First-principles data

When the activated complex in the gas-phase protolytic reaction between NbCl₅ and CH₃SH that yields Nb(CH₃S)Cl₄ and HCl (along the singlet reaction coordinate) is calculated with ωB97X-D3(BJ), the breaking Nb–Cl bond length is 2.72 Å, the Mayer bond index of the breaking Nb···Cl bond is 0.51, the breaking H–S bond length is 1.74 Å, the Mayer bond index of the breaking H···S bond is 0.33, the r_Nb–S (forming bond) is 2.50 Å and the MBO of the forming Nb–S bond is 0.89.